## Na₃Ag₂AuF₆ (C2/m, #12), biaxially strained by -1.6% in the (001) plane
hybrid DFT (HSE06) results
calculated band-gap energy: 3.4 eV